Computed values

At the an independent-particle absorption spectrum (r2SCAN, shifted to HSE06's gap) level, NdCuTe2 (neodymium copper telluride) (P21/c) (remark: 4f levels left out) shows a calculated absorption onset relative to the band gap of 0.06 eV, a birefringence (λ = 589 nm) of 0.224 and a refractive index at a wavelength of 589 nm of 3.99. According to DFT-r2SCAN, ZnBeGe2N4 (Pc) has a V/N of 10 A^3/atom.